* CoSi (space group P213), Cl trapped at a vacancy of Si, Cl next to 7 Co and 3 Si: PBEsol on rescaled r²SCAN geometries (remark: not checked against measurements; the small cell strains the interstitial, raising its energy) interstitial Cl–vacancy binding energy without zero-point correction (positive = attractive) 7.04 eV, Cl–vacancy binding energy (relative to interstitial Cl, positive for attraction, with r2SCAN ZPE correction) 7.07 eV